DFT results

r2SCAN+rVV10 predicts that a neutral vacancy on the Zr sublattice (V_Zr) in HfZrN₂ in P4/mmm (+1% biaxial (001) strain, 32-atom supercell, elemental reference states) (remark: doubtful) has an E_form of 2.77 eV.

BLYP predicts that K₄MnZnTe₄ in I222 has a largest on-site spin moment of 4.162 μB.

r2SCAN+D3(BJ)-ATM gives a neutral vacancy on the Si sublattice (V_Si) in Ru₂GeSi in P2₁ (supercell size: 32 atoms, reference: pure elements) (remark: doubtful: it includes the strain energy of another functional's geometry) an E_form of 3.32 eV.

AM05 gives SnGe₂Se₃ in P3m1 (remark: doubtful: it includes the strain energy of another functional's geometry) an enthalpy of formation of -0.31 eV atom⁻¹.

revPBE gives Pb substituting for Ag (Pb_Ag) in AgAl₄ in P6̄m2 (25% Pb-doped) an average DOS within approximately ±0.4 eV of the Fermi level of 0.385 states/eV per atom.

PBE gives a neutral native Sc interstitial (Scᵢ) in Sc₂InGaO₆ in R3 (supercell size: 40 atoms, reference: pure elements) (remark: doubtful: it includes the strain energy of another functional's geometry) an E_form of 1.93 eV.

r2SCAN gives a neutral vacancy on the Nb sublattice (V_Nb) (site 3 of 3) in NbMo in Cmm2 (Nb-rich limit, 24-atom supercell) an E_form of 3.65 eV.

LDA gives a two-dimensional crystal of Hf₂TiS₆ in C2/m (layer count 1) an effective mass of electrons of 0.47 mₑ.

rev-vdW-DF2 gives a sheet of GeSb2Se2Te2 in R3m (1 layer) (remark: doubtful) an ionization potential (IP) of 5.95 eV.

SevenNet-0 (machine-learned potential) gives a (110)-oriented surface of FePtGa₂ in P4/mmm (10.5 Å thin film) a surface energy σ of 0.86 J/m².

SevenNet-l3i5 (machine-learned potential) gives a neutral Se antisite on the Sb site (Se_Sb) (site 1 of 4) in Sb₄SeTe₅ in P1 (supercell size: 30 atoms, reference: pure elements) an E_form of 0.87 eV.

PBE predicts that a (112̄0)-oriented surface of KYS₂ in R3̄m (6.1 Å thin film) has a surface energy σ of 0.74 J/m².

revPBE gives the (100) surface of TaNiAl2 in I-4m2 (3.8 Å film) (remark: doubtful) an average DOS within approximately ±0.2 eV of the Fermi level of 0.467 states/eV per atom.

LDA+U gives ZnCu2O3 in Pmmn a mean atomic volume of 9.3 Å³/atom.

PET-OMat-S+D3(BJ) (machine-learned potential) predicts that Pb substituting for Al (Pb_Al) (site 3 of 3) in GaAl₃B₂N₆ in Cm (on 1 of 9 sublattice sites) has a ΔE_sub of 6.94 eV.

PBEsol gives a (111)-oriented surface of Pd (9.0 Å thin film) an average DOS within approximately ±0.2 eV of the Fermi level of 2.215 states/eV per atom.

LDA predicts that Ga substituting for Ge (Ga_Ge) (site 2 of 2) in Pt₃PdGe₂Si₂ in Pm (25% Ga-doped) has an average DOS within approximately ±0.4 eV of the Fermi level of 0.249 states/eV per atom.

PBEsol predicts that a neutral Co antisite on the Si site (Co_Si) (6-fold site) in CoPt₃Ge₂Si₂ in Pm (supercell of 32 atoms) has a mean outward NN displacement Δr around the defect of 0.075 Å and a maximum change in position of a host atom of 0.205 Å.

r2SCAN gives Sn substituting for Hf in epsilon-HfH2 in I4/mmm (1 in 16) an average DOS within approximately ±0.4 eV of the Fermi level of 0.227 states/eV per atom.

PBEsol predicts that N substituting for O (N_O) in LiInO₂ in R3̄m (on 1 of 14 sublattice sites) has a ΔE_sub of 5.04 eV.

PET-MAD-S 1.6 (machine-learned potential) predicts that a (110)-oriented surface of B2 RhAl (6.4 Å thin film) has a surface energy σ of 2.11 J/m².

LDA gives a two-dimensional crystal of Sb₂SeTe₂ in Pm (layer count 1) (remark: doubtful: it includes the strain energy of another functional's geometry) an enthalpy of formation of -0.11 eV atom⁻¹.

PBEsol gives Heusler VMn2Al in Fm-3m (remark: doubtful) an average DOS within approximately ±0.4 eV of the Fermi level of 0.694 states/eV per atom and a largest on-site spin moment of 1.305 μB. In experiments on it, the ordered moment is 1.5 μB (L21, for Mn, 298 K, neutron powder diffraction).

optB88-vdW gives Al substituting for Ir (Al_Ir) in IrTe₂ in C2/m (biaxial ε_∥ = +0.75% on (112̄0), 25% Al) an average DOS within approximately ±0.4 eV of the Fermi level of 0.543 states/eV per atom.